DFT results

| formula | symmetry | case | method | result |
|---|---|---|---|---|
| Al5P2AsSb2 | Cm | - | r²SCAN | hole effective mass (harmonic mean over directions) 0.334 m₀; configurational energy (Imm2 ordering taken as zero) -10.36 meV per atom |
| CrRh2Te4 | C2/m | -3% biaxial strain in the (100) plane | GGA-PBEsol | N(E) within ~0.2 eV of EF 0.686 states/eV per atom; spin polarization near the Fermi level 0.91 %; largest single-site spin moment (m_max) 2.471 μ_B; E(ε) − E(0) 14.16 meV per atom; average in-plane normal stress (+ tensile, − compressive) -3.431 GPa |